Simulation summary

| crystal | symmetry | theory | result |
|---|---|---|---|
| Mg2 N1 Na1 P2 Th1 | P4/nmm | r²SCAN+rVV10 | formation energy from the elements -1.18 eV/atom |
| CsDyMgSe3 | Cmcm | the study of doping limits (r²SCAN+rVV10, against HSE06's band edges) | p-type Fermi-level pinning energy above the valence-band maximum 0.12 eV; E_CBM − E_pin for n-type doping 0.19 eV |
| Ac1 Ba15 La1 O48 Sn15 | P1 | B3LYP | calculated energy gap 2.89 eV |
| Lu6Zr13N20 | R-3m | r²SCAN | crystal density 8.58 g/cm3; signed distance to the hull of all other phases (positive above) 58 meV/atom; cohesive energy of the solid 6.94 eV/atom; DOS at the Fermi level 0.20 per eV per atom |